DFT results

When a surface F atom (bonded to Hf, and to Al of the adsorbate; 0.1 Å above the adsorbate-free surface's top heavy atom) beside intact adsorbed AlCl3 on fluorinated (-111) face of monoclinic-phase HfO2 carrying 18.3 fluorine atoms per square nanometer (coverage 0.76 per nm²) is calculated with r²SCAN+rVV10 (remark: the surface is metastable, as it has a lower form; a bond of the surface opens), the d(F–Hf) is 2.11 Å and the F–Al bond length to the adsorbate is 1.77 Å.
When an In atom (with a share of the trapped electrons; neighbours O at 2.08, 2.15, 2.24, 2.41 and 2.48 Å; nearest metal Ga at 2.58 Å; 1.77 Å from the defect) at an O vacancy with one H 4.2 Å away (charge -1; as H on metal; the missing O was bonded to 1 In and 3 Zn; the metals nearest to the vacant site are Ga at 1.5 Å, In at 1.8 Å, Zn at 2.5 Å, Zn at 2.6 Å and Zn at 3.3 Å) in amorphous In-Ga-Zn oxide (In:Ga:Zn = 1:1:4) is calculated with r2SCAN (remark: not checked against measurements; a learned potential made the glass; metals trap two of the electrons, and in HSE06 such forms are almost never as stable as charge +1; without the cell's charged background, about 0.2 eV higher per unit of positive charge; with the core hole its sign may differ), the In 1s binding energy shift in the initial-state approximation, relative to the In mean in the pristine film is -0.22 eV and the ΔEB(In 1s, initial state) with respect to the same site in the defect-free cell is -0.03 eV.
When SiH2I adsorbed on Co/Si-terminated CoSi(100) precovered with 20.5 Co per nm² (1.17 nm² cell) is calculated with rev-vdW-DF2 (remark: an adsorbed state may be short-lived), the nearest surface Co distance from adsorbate Si is 2.25 Å, the nearest surface Co distance from adsorbate H is 1.63 Å, the nearest surface Co distance from adsorbate I is 2.72 Å, the maximum Si-H bond length within the adsorbate is 1.70 Å and the Si-I bond length of the adsorbed species is 2.58 Å.
When an extra Ge atom in OSG (SiCOH) with a CH3:Si ratio of 1:3 (mean over cells' lowest sites) is calculated with r²SCAN+rVV10 on r²SCAN geometries (remark: not checked against measurements; the glass is a bond-switching model), the E(2+/1+) - E_VBM is 1.84 eV and the E(1+/0) - E_VBM is 2.03 eV.
We ran r2SCAN on Al-site-doped AlSb (F-43m) with 2.7×10²⁰ Si atoms per cm³ (1.56% of that sublattice) (periodic array of neutral dopants, at the undoped r2SCAN+rVV10 lattice, no spin-orbit coupling) (remark: not checked against measurements) and found that its conduction valley offset ΔEL from the band edge (undoped host) is 0.229 eV and its energy of the Γ valley above the CBM (undoped) is 0.626 eV.
We ran PBEsol ΔSCF on r²SCAN geometries on an N atom (bonded to 6 Ti at 2.08 to 2.25 Å; 2.8 Å from the defect's centre; 4.4 Å into the electrode from the electrode's other outer plane) at an N vacancy (4.4 Å into the electrode from the electrode's outer plane) in a stack of stack of HfO2 (monoclinic, (010) orientation) between TiN(001) electrodes with its oxygen content raised by 7.5 atoms/nm² (remark: atoms' shifts narrowly missed their lab check; one small model of the interface) and found that its N 1s CEBE (zero at EF, scale calibrated to one measured line) is 397.24 eV, its ΔEB(N 1s) relative to the electrode-interior average without the defect is -0.05 eV, its N 1s binding energy shift due to initial-state effects, relative to the line averaged over the electrode interior before the defect is introduced is -0.06 eV and its final-state contribution to the N 1s core-level shift relative to the mean line inside the electrode without the defect is 0.01 eV.
We ran HSE06 ΔSCF on r²SCAN geometries on a complex of substitutional Cd on the In site and P on the In site in ZB InP (charge +1, atom: In with 4 P at 2.54 to 2.66 Å, 4.1 Å from the defect) (remark: such values missed their lab check, which had only other elements; one k-point can split like atoms by about 0.3 eV) and found that its ΔBE(In 3d) vs. defect-free bulk is 0.41 eV.
We ran optB88-vdW//rev-vdW-DF2 on CH2C on Al-terminated Al3Ti(110) with 10.7 C atoms per nm² preadsorbed (1.4 nm² cell) (remark: the same calculation in rev-vdW-DF2 missed its lab check on clean surfaces; the surface itself rearranges; the layer rearranges into a lower form than its reference; the layer has a lower arrangement that the search missed; may include a further rebuilding of the surface) and found that its E_f (vs. CH4(g), H2(g)) is 1.55 eV.
We ran r²SCAN+rVV10 on the etch step (*Ge)GeF3 + F(g) → *Ge• + GeF4(g) (F• breaking the last Ge-Ge back bond; once the site has reacted with 2 HF) on Ge(111) capped by a monolayer of H, one on each topmost Ge (1.25 nm² cell) (remark: its electronic state is in doubt) and found that its ZPVE correction to ΔE_rxn (separated products relative to separated reactants) is 0.04 eV.
We ran PBEsol on HSE06 geometries on a Si vacancy (charge +1; spin moment 1 μB; 2.2 Å into the 4H-SiC from the interface; nearest its centre are C at 0.5 Å, C at 1.6 Å and C at 1.7 Å) in a stack of SiO2/4H-SiC(11-20) interface (remark: atoms' shifts narrowly missed their lab check; one small model of the interface; includes a wider rearrangement of the stack; atoms move off their sites) and found that its defect-induced initial-state Si 2p core-level shift for one atom 3.2 Å from the defect center is 1.84 eV.
When diamond (Fd-3m) with B_C defects at a concentration of 1.4×10²¹ cm⁻³ (site fraction 0.781%) (periodic array of neutral dopants, at the undoped r2SCAN lattice, no spin-orbit coupling) is calculated with LAK on r²SCAN geometries (remark: the same calculation in HSE06 missed its lab check), the hole optical mass from rigid-band filling of the pure host to the same carrier concentration is 0.492 m₀ and the unscreened intraband plasma energy ħω_p of the dopant-free host with the Fermi level rigidly shifted to the same hole density is 1.97 eV.
When the reaction Zr(HCOO)2* + F* + HCOOH(g) → Zr(HCOO)3* + HF(g) at a top Zr atom (originally bonded to 6 F; already out on the surface, 6.4 Å from its lattice site) on ZrO2(-111) (monoclinic, fluorinated surface, 18.0 F/nm²) (in a rebuilt form of the surface, 1.33 nm² cell) is calculated with rev-vdW-DF2//r²SCAN+rVV10 (remark: not checked against measurements; includes a rearrangement of the surface; the surface has many rebuilt forms, and lower ones may exist; the surface is metastable, as it has a lower form), the ligand uptake energy (negative = exothermic) is 0.11 eV.